Simulation summary

4H-SiC (space group P63mc), Zn substitutional on C, 2b site (1/3, 2/3, 0.44); r2SCAN with HSE06 band edges (remark: further charges may be stable); emission width at 300 K (hole capture at charge 0) 0.41 eV
Ba3P2S8 (0001) (space group P-3m1), terminated by Ba over 3 S, from the bulk band edges; hybrid DFT (HSE06); electron affinity 1.69 eV